First-principles data

[TASK] orthorhombic CGeSi6 (Amm2, no. 38): density of states within about 0.4 eV of the Fermi level = 0.062 states/eV per atom